an N-Ga3 dangling bond near the polar GaN/Si3N4 interfaces (0.8 Å into the GaN from interface 2, the N face, (000-1), of GaN against Si3N4, total charge 0, reaction: N-H + H′2 → N-H′ + HH′) was studied in HISS (remark: one path at one site in one model; more than one step, with one saddle converged; not checked against measurements), where its activation energy of the forward reaction equals 2.20 eV and its backward barrier equals 2.20 eV.